SCAN run on PbAs (space group C2/m) finished: mean density of states in a window of roughly ±0.4 eV centred on EF = 0.192 states/eV per atom
rMS-RPBEl run on HfTi2Zn2Al2 (space group C2/m), +1.5% biaxial strain in the (001) plane (remark: doubtful: the average over energy may be far from the value at the Fermi level itself, and can even change the other way) finished: mean density of states in a window of roughly ±0.4 eV centred on EF = 0.726 states/eV per atom
DFT (r2SCAN) run on PtTi (space group P4/mmm, tetragonal) finished: mean density of states in a window of roughly ±0.4 eV centred on EF = 0.959 states/eV per atom, relative energy vs. the P213 polymorph = -103.0 meV/atom
r²SCAN+rVV10 run on NiPd₈In₅ (space group Amm2, orthorhombic) finished: mean density of states in a window of roughly ±0.4 eV centred on EF = 0.428 states/eV per atom
DFT (r2SCAN) run on MnPd₅As (space group P4/mmm, tetragonal), two-up, one-down spin sequence finished: mean density of states in a window of roughly ±0.4 eV centred on EF = 0.358 states/eV per atom, electron spin polarization in an energy window around EF = 7.33 %, maximum local spin moment = 4.279 Bohr magnetons
TASK run on Hf6Zn7 (space group R-3m) finished: mean density of states in a window of roughly ±0.4 eV centred on EF = 0.713 states/eV per atom
DFT (PBEsol) run on Fe₂TlTe₃ (space group Cmcm, orthorhombic), UUDD spin arrangement finished: mean density of states in a window of roughly ±0.4 eV centred on EF = 0.717 states/eV per atom, maximum local spin moment = 1.952 Bohr magnetons, energy relative to the FM-initialized state = -6.551 meV per Fe atom
BEEF-vdW run on BaV₃O₈ (space group C2/m, monoclinic), (001) in-plane biaxial strain of +2% (remark: doubtful: the average over energy may be far from the value at the Fermi level itself, and can even change the other way) finished: mean density of states in a window of roughly ±0.4 eV centred on EF = 0.278 states/eV per atom